DFT results

## FeSe (iron selenide), isolated sheet
PBE results
remark: doubtful
density of states within about 0.4 eV of the Fermi level: 0.727 states/eV per atom

## Ge3Sn (space group P3m1), neutral Sn interstitial, 32-atom cell
r2SCAN results
density of states within about 0.4 eV of the Fermi level: 0.176 states/eV per atom

## Fe2As (iron arsenide) (space group #129), Mn substituting for Fe (12-fold site), 1 out of 16
r2SCAN results
density of states within about 0.4 eV of the Fermi level: 0.616 states/eV per atom
spin polarisation near the Fermi level: -37.89 %
net spin moment of the cell: 44.64 μB
largest spin moment on one atom: 3.088 μB

## ScAgSn intermetallic (space group #157), neutral Sn vacancy (next to 6 Ag and 3 Sc), calculated in a cell of 27 atoms
PBEsol results
density of states within about 0.4 eV of the Fermi level: 0.406 states/eV per atom

## LiYCu4 intermetallic (space group #216), Ag substituting for Cu, 1 out of 16
vdW-DF results
density of states within about 0.4 eV of the Fermi level: 0.501 states/eV per atom

## PdPtGe (palladium platinum germanide) (space group #1), neutral Pt-on-Pd antisite (site 3 of 3), calculated in a cell of 27 atoms
PBEsol results
density of states within about 0.4 eV of the Fermi level: 0.221 states/eV per atom

## Sc2TeSe (space group #156)
LDA results
density of states within about 0.4 eV of the Fermi level: 0.592 states/eV per atom

## ZrTiSiGe (space group #6), Al substituting for Si (next to 2 Ge, 4 Ti and 3 Zr), with 12.5% aluminum
PBEsol results
density of states within about 0.4 eV of the Fermi level: 0.415 states/eV per atom

## WSn3S8 (tungsten tin sulfide) (space group #166), neutral interstitial S, calculated in a cell of 24 atoms
PW91 results
density of states within about 0.4 eV of the Fermi level: 0.295 states/eV per atom

## MgAg3 intermetallic (space group #139), Cd substituting for Mg, 1 out of 8
LDA results
density of states within about 0.4 eV of the Fermi level: 0.276 states/eV per atom

## Hf6W6Bi3Sb (space group R3)
PBE results
density of states within about 0.4 eV of the Fermi level: 0.597 states/eV per atom
energy of mixing from Hf3W3Sb2 and Hf3W3Bi2 in the R32 structure: -0.127 meV/atom

## Si6C5Ge (space group #8), As substituting for C (site 3 of 5), 1 out of 15
r2SCAN results
density of states within about 0.4 eV of the Fermi level: 0.135 states/eV per atom